DFT results

Within LDA, the (11-20) surface plane of wurtzite aluminum monophosphide (No. 186) (7.7 Å thick) is found to have an ionisation energy of 6.02 eV. Within PBE, the (010) surface plane of hafnium zirconate (No. 65) (10.4 Å thick) is found to have a nearest-neighbor distance averaged over all atoms of 2.036 Å, an extent of the slab's atomic coordinates along the surface normal of 9.497 Å and a shortest interatomic distance of 1.978 Å.